At the DFT (r2SCAN) level, Zr2TiC3 (#164) shows a phonon-limited resistivity at 300 K along the most conductive direction (r2SCAN, with any spin-orbit correction) of 16.32 uOhm cm.
According to DFT (r2SCAN), a (010)-oriented surface of Pr2Rh2Cu (#64) has a surface energy σ of 1.32 J/m².
At the DFT (r2SCAN) level, Ba2PdIn3 (#8) shows a V/N of 31.0 Å³/atom.
According to r2SCAN+rVV10, aluminium monoselenide (#160) has a magnetic moment of 0.00 μ_B/atom.
According to r2SCAN+rVV10 with the gap of HSE06, with independent particles, AgHgSbSe2 (P21/m) has a film extinction coefficient at 248 nm of 1.95 and a n (film, λ = 248 nm) of 1.69.
At the r2SCAN+U level, ZnCrP2O7 (#2) shows a compression modulus of 122 GPa.
According to strained cells' levels (r2SCAN, without spin-orbit coupling), ordered MgTe0.25Se0.75 (#160) has a deformation potential constant E1 for electrons of 2.7 eV.
According to DFT (r2SCAN), ruarsite (RuAsS) (#14) has a magnetic moment of 0.00 μ_B/atom.